Simulation summary

1. Tb2TaB6 in P6/mmm: PBE (remark: 4f moments left out) net moment 0.00 μB per atom
2. Au2Sc3F15 in P-1: r²SCAN+rVV10 density 4.39 g/cm³, energy above competing phases 30 meV/atom, cohesive energy 4.68 eV/atom
3. Na2LaBiTe4 in C2: r²SCAN+rVV10 net moment 0.00 μB per atom
4. CaIn2SnSb4 in I-4: r2SCAN energy of formation -0.28 eV per atom
5. LiSr2Mg2N3 in P63/mmc: the RPA on formation and cohesion (on PBEsol's orbitals) cohesive energy by the RPA 3.40 eV per atom, formation energy by the RPA -0.70 eV per atom
6. LuNi2B2 in I4/mmm: r2SCAN volume 10.7 Å³ per atom
7. ZrTaAlB6 in P-6m2: r2SCAN net moment 0.00 μB per atom
8. CrClF in Pmmn: PBE density 2.53 g/cm³, energy above competing phases 163 meV/atom, cohesive energy 3.78 eV/atom
9. CaH2B2O5 in Pmn21: r²SCAN+rVV10 bulk modulus 66 GPa
10. RbSiF5 in I-4: HSE06 net moment 0.00 μB per atom
11. Cs2PdCl4 in P4/mmm: the Bethe-Salpeter equation (on r²SCAN's bands) binding energy of the lowest singlet exciton by the Bethe-Salpeter equation 2.946 eV, height of the first bright exciton above the lowest singlet 2006 meV, total oscillator strength of the first bright exciton 0.32 per nm³, best-polarised oscillator strength of the first bright exciton 0.5 per nm³, height of the lowest singlet exciton above the lowest triplet 576.2 meV
12. NbSeBr in P2_1/m: r²SCAN+rVV10 net moment 0.00 μB per atom
13. Ba2Cu3O5 in P-62m: r2SCAN energy of formation -1.57 eV per atom
14. CuGaSnS4 in Imma: HSE06 calculated band gap 1.45 eV
15. V2SBr4 in C2/c, bands: pbesol: constrained RPA (on PBEsol's bands without spin) repulsion U in the frontier d bands by constrained RPA 2.5 eV, Hund's coupling J in the frontier d bands by constrained RPA 0.35 eV, ratio U/W of the frontier d bands by constrained RPA 2.17, ratio of the cost of moving an electron between two ions to its orbitals' spread by hopping 1.41
16. Na5V2N2F10 in P-1: r²SCAN+U volume 14.9 Å³ per atom